DFT results

Within r2SCAN meta-GGA, trigonal RaPtPoO6 in #149 is found to have a nearest neighbours (Pt–O) of 2.00 Å, a nearest neighbours (Po–O) of 2.09 Å and a nearest neighbours (Ra–O) of 2.76 Å.

monoclinic NaTm(CO3)2 in #15 was studied in r2SCAN meta-GGA, where its nearest neighbours (C–O) equals 1.27 Å, its nearest neighbours (Tm–O) equals 2.20 Å and its nearest neighbours (Na–O) equals 2.42 Å.

Within r2SCAN meta-GGA, Ca2Fe2P2N in C2/m is found to have a nearest neighbours (Fe–N) of 1.84 Å, a nearest neighbours (Fe–P) of 2.30 Å and a nearest neighbours (Ca–N) of 2.55 Å.

Within r2SCAN meta-GGA, hexagonal Zn3Ga3Sn in #194 is found to have a nearest neighbours (Zn–Ga) of 2.59 Å and a nearest neighbours (Zn–Sn) of 2.88 Å.

orthorhombic VRuIrPt in #47 was studied in r2SCAN meta-GGA, where its nearest neighbours (Ir–Pt) equals 2.68 Å and its nearest neighbours (V–Ru) equals 2.68 Å.

Within r2SCAN+rVV10, monoclinic PtI3 in #15 is found to have a nearest neighbours (Pt–I) of 2.63 Å.

Within r2SCAN+rVV10, BaCd2SbAs in P3m1 is found to have a nearest neighbours (Cd–As) of 2.81 Å, a nearest neighbours (Cd–Sb) of 2.84 Å and a nearest neighbours (Ba–As) of 3.32 Å.

tetragonal ordered Cs0.5Li0.5Te in #122 was studied in r2SCAN+rVV10, where its nearest neighbours (Li–Te) equals 2.73 Å and its nearest neighbours (Cs–Te) equals 3.81 Å.

tetragonal Mg2In2Bi in #127 was studied in r2SCAN+rVV10, where its nearest neighbours (Mg–In) equals 2.96 Å and its nearest neighbours (Bi–Bi) equals 3.24 Å.

Ho6FeSb2 in P-62m was studied in r2SCAN+rVV10, where its nearest neighbours (Ho–Fe) equals 2.82 Å and its nearest neighbours (Ho–Sb) equals 3.17 Å.

YTaS4 in C2/c was studied in r2SCAN+rVV10, where its nearest neighbours (Ta–S) equals 2.26 Å and its nearest neighbours (Y–S) equals 2.64 Å.

orthorhombic LaRhN3 in #65 was studied in r2SCAN meta-GGA, where its nearest neighbours (N–N) equals 1.20 Å, its nearest neighbours (Rh–N) equals 1.97 Å and its nearest neighbours (La–N) equals 2.54 Å.

Ba(AsF6)2 in P1 was studied in r2SCAN+rVV10, where its nearest neighbours (As–F) equals 1.68 Å and its nearest neighbours (Ba–F) equals 2.76 Å.

Within r2SCAN+U, monoclinic Li3Mn(PO4)2 in #15 is found to have a nearest neighbours (P–O) of 1.53 Å, a nearest neighbours (Mn–O) of 1.87 Å and a nearest neighbours (Li–O) of 1.96 Å.

Pd4CuSb in Cmmm was studied in r2SCAN meta-GGA, where its nearest neighbours (Pd–Cu) equals 2.65 Å and its nearest neighbours (Pd–Sb) equals 2.65 Å.

Ba2OF2 in P42/mcm was studied in r2SCAN meta-GGA, where its nearest neighbours (Ba–O) equals 2.46 Å and its nearest neighbours (Ba–F) equals 2.75 Å.